{"formula": "hydrogen-passivated (2×1) reconstruction of the germanium (001) surface, outside the reaction site", "case": "reaction Si3H8(g) → Si3H7* + H* (dissociative adsorption) at the two atoms of one dimer (bare Ge and bare Ge), cell cross-section 2.56 nm² parallel to the surface", "xc": "r2SCAN+rVV10", "ZPE correction to the activation barrier, relative to the adsorbed state [eV]": -0.03, "zero-point vibrational energy (ZPVE) correction to the TS energy, relative to the separated reactants [eV]": -0.02, "zero-point vibrational contribution to ΔE_ads in the pre-reaction state [eV]": 0.01, "ZPE(product) − ZPE(separated reactants) [eV]": 0.04}